Crystal, Case, Functional, Remark, Result
amorphous InGaZnO₄ with a low mass density of 5.53 g cm⁻³, "O atom (bonded to 1 In, 1 Ga and 1 Zn; 3.60 Å from the defect) at an O vacancy holding two H (charge +2; as one H on metal and a hydroxyl; the missing O was bonded to 1 Ga and 2 Zn; nearest metals Ga at 2.1 Å, Zn at 2.2 Å, Zn at 2.5 Å, Zn at 3.3 Å and Ga at 3.9 Å)", LAK on r2SCAN geometries, such values missed their lab check; a learned potential made the glass, ¹⁷O QCC (C_Q) 5.14 MHz
amorphous gallium zinc oxide with an atomic Ga:Zn ratio of 1:2, "O atom (neighbours Ga at 1.85 Å (which has 4 O), Zn at 1.94 Å (4 O), Zn at 2.08 Å (4 O), Zn at 2.24 Å (4 O); 2.65 Å from the defect) at interstitial H (charge -1; as H on metal; nearest metals Zn at 1.6 Å, Zn at 1.7 Å, Zn at 2.9 Å, Ga at 3.0 Å and Zn at 3.2 Å)", r2SCAN ΔSCF, "not checked against measurements; a learned potential made the glass; usually not the lowest form at this charge; without the cell's charged background, about 0.2 eV higher per unit of positive charge", O 1s core-level binding energy shift relative to the O average in the defect-free film -0.04 eV
a free-standing (001) film of 6 cation layers cut from θ (C2/m) Al2O3, "indexed on a 11.8 × 2.9 × 5.6 Å cell, 2×1 cell, with 2 HCl taken up on each face per 34 Å² cell", r2SCAN+rVV10, not checked against measurements; sensitive to the arrangement of H, "absolute electrostatic potential energy difference between the vacuum regions on either side of the slab 0.00 eV; change in ionization potential relative to the bare film (from the bulk VBM, averaged over both surfaces) 0.13 eV"
InP (F-43m) with Si on 3.12% of the In sites (6.1×10²⁰ cm⁻³), "periodic array of neutral dopants, at the undoped r2SCAN+rVV10 lattice, no spin-orbit coupling", TASK on r2SCAN geometries, not checked against measurements, shift with doping of the lowest-lying state of the split conduction band minimum (CBM) -0.162 eV; unfolding weight of the lowest-energy CBM sublevel 86 %; energy shift on doping of the second-lowest component of the split conduction band minimum 0.375 eV; Bloch spectral weight of the next-to-lowest level of the split CB edge 11 %